Simulation summary

Formula  Space group  System  Functional  Remark  Result
In2Al3P2As3  Imm2  (100) surface, 6.1 Å film  r2SCAN  -  calculated band gap 0.51 eV
CrRu₂Zn  No. 123  -  HISS  -  calculated band gap 0.00 eV
Au₂GeSb  No. 166  neutral Au monovacancy, 28 atoms per supercell  MS-PBEl  -  density of states within about 0.4 eV of the Fermi level 0.436 states/eV per atom
CaIrO3-type NaCoF₃  -  (110) surface plane, film 8.5 angstroms in thickness  r2SCAN  -  ionization energy 5.24 eV
ZrRuFeSn  P-43m  -  PBEsol  -  formation energy -0.43 eV per atom
BaCuAs  No. 198  (001) surface plane, film 13.2 angstroms in thickness  HSEsol  -  ionization energy 3.23 eV
In₂Ga₅GeP₂As₆  No. 38  two solute atoms far from each other  r2SCAN  doubtful  interaction energy of the pair (negative for attraction) -0.026 eV
La₄Ga₂Al  No. 166  (101̄1) surface plane, film 13.3 angstroms in thickness  r2SCAN  -  surface energy 0.86 J/m²